compound  case  method  remark  minimum removal energy over the sites sampled, any ligands coming from the surface [eV]
H-capped Ge(100)-(2×1) dimer surface, one H per dimer atom, after F substitution of 6.3 H per square nanometre  removal of one surface atom as GeF4(g), 1.28 nm² surface cell  HSE06//r²SCAN+rVV10  not checked against measurements; an upper bound  3.36
Si0.5Ge0.5(100)-2×1 with one H per dimer atom, post-adsorption of 3.3 HCl/nm²  removal of one surface atom as GeCl4(g), 1.23 nm² surface cell  HSE06//r²SCAN+rVV10  not checked against measurements; a rebuilt layer, which a real surface needn't reach; an upper bound; one random arrangement of the alloy  3.61
H-adsorbed Mo(100) (θ = 1.3 H/nm², initially adsorbate-free surface)  removal of one surface atom as Mo(g), 0.79 nm² surface cell  rev-vdW-DF2//r²SCAN+rVV10  not checked against measurements; an upper bound; r2SCAN+rVV10's magnetism here may be an artefact  7.13
HBr-treated MoO3(010) (alpha phase, bare before treatment, 10.8 molecules adsorbed per nm²)  removal of one surface atom as H2O(g), 1.29 nm² surface cell  RPBE//r²SCAN+rVV10  not checked against measurements; a rebuilt layer, which a real surface needn't reach; an upper bound; the slab may be too thin  0.14
Si(100)-(2×1), with one Br on each dimer atom, after replacing 1.7 Br per nm² by F  removal of one surface atom as SiF(g), 1.18 nm² cell  RPBE//r²SCAN+rVV10  not checked against measurements; an upper bound  5.10
β-phase Si3N4(0001) with 6.0 OH and 6.0 NH per nm² and 4.0 HCl per nm² adsorbed on it  removal of one surface atom as SiCl4(g), 1.50 nm² surface cell  HSE06//r²SCAN+rVV10  not checked against measurements; a rebuilt layer, which a real surface needn't reach; an upper bound; the starting surface has a lower form  4.14
O-adsorbed Au(111) (θ = 27.5 O/nm², initially adsorbate-free surface)  removal of one surface atom as Au(g), 0.87 nm² surface cell  RPBE//r²SCAN+rVV10  not checked against measurements; a rebuilt layer, which a real surface needn't reach; an upper bound  2.93
initially bare tetragonal SrTiO3(001), TiO2-ended, after adsorbing 7.4 HCl per nm²  removal of one surface atom as SrCl2(g), 1.21 nm² cell  RPBE//r²SCAN+rVV10  not checked against measurements; a rebuilt layer, which a real surface needn't reach; an upper bound  1.99
surface formed by adsorbing HBr on bare rutile TiO2(110) at an areal density of 5.2 nm⁻²  removal of one surface atom as H2O(g), 1.15 nm² surface cell  HSE06//r²SCAN+rVV10  not checked against measurements; a rebuilt layer, which a real surface needn't reach; an upper bound; sensitive to the slab's thickness  0.79
diamond(111), with one H on each top C atom, after replacing 18.3 H per nm² by F  removal of one surface atom as CF4(g), 0.88 nm² surface cell  HSE06//r²SCAN+rVV10  not checked against measurements; an upper bound  6.39
F-adsorbed Rh(111) (θ = 5.4 F/nm², initially adsorbate-free surface)  removal of one surface atom as Rh(g), 0.75 nm² surface cell  RPBE//r²SCAN+rVV10  not checked against measurements; an upper bound; r2SCAN+rVV10's magnetism here may be an artefact  5.21
F-substituted a-InGaZnO4 (initially bare, 3.4 O nm⁻² replaced, 2 F for each)  removal of one surface atom as GaF3(g), 1.16 nm² surface cell  HSE06//r²SCAN+rVV10  not checked against measurements; a rebuilt layer, which a real surface needn't reach; an upper bound; one patch of a glass that a learned potential made  5.57
rearranged form of α-cristobalite SiO2(101) with NH2, after adsorbing 0.6 HF per nm²  removal of one surface atom as H2O(g), 1.63 nm² cell  HSE06//r²SCAN+rVV10  not checked against measurements; an upper bound; the surface is metastable, as it has a lower form  4.10
(010) face of orthorhombic NiSi (Pnma, b shortest), initially bare, with oxygen adsorbed at an areal density of 3.5 atoms nm⁻²  removal of one surface atom as SiO(g), 1.13 nm² surface cell  r²SCAN+rVV10  not checked against measurements; a rebuilt layer, which a real surface needn't reach; an upper bound; the starting surface has a lower form  4.68
S-adsorbed Al(100) (θ = 0.8 S/nm², initially adsorbate-free surface)  removal of one surface atom as Al(g), 1.27 nm² surface cell  r²SCAN+rVV10  not checked against measurements; an upper bound  3.71
HF-dosed m-WO3(001), initially clean, at an uptake of 3.7 HF nm⁻²  removal of one surface atom as H2O(g), 1.08 nm² surface cell  r²SCAN+rVV10  not checked against measurements; an upper bound  1.39